Computed values

In2Ga3As5 (space group C2); TPSS; calculated band gap: 0.24 eV [experimental value: Ga0.6In0.4As (alloy, F-43m): band gap = 0.9 eV (polycrystal, direct, n-type, extrapolated to 0 K, optical absorption)]
tetragonal BaMoS4(001) surface (space group I41/a, No. 88), 12.2 Å slab; HSE06@PBE; calculated smallest direct gap: 2.246 eV
trigonal WMoSe3Te (space group P3m1, No. 156), Bi_Se defect (site 1 of 3), 1 out of 12; PBE+D3(BJ); lattice constant a: 3.342 Å; lattice constant c: 13.12 Å; mean distance from the doped site to its 3 nearest neighbours: 2.866 Å; change in volume per atom: 1.471 %
hexagonal IrCuAl2 (space group P63mc, No. 186); PBEsol; volume: 14.4 Å³ per atom
orthorhombic In3P2Sb(010) surface (space group Imm2, No. 44), 13.1 Å slab; PBE+D4; surface energy: 0.78 J/m²
hexagonal TiMoN2 (space group P-6m2, No. 187), neutral Mo_Ti defect, pure-element reservoirs, 36-atom supercell; PBE; defect formation energy: 1.95 eV
tetragonal Pt5CdAs (space group P4/mmm, No. 123); LDA (VWN) (remark: doubtful); density of states within about 0.4 eV of the Fermi level: 0.432 states/eV per atom
monoclinic ordered WS0.25Se1.75 (space group Cm, No. 8); r²SCAN+D3(BJ); energy of formation: -0.66 eV per atom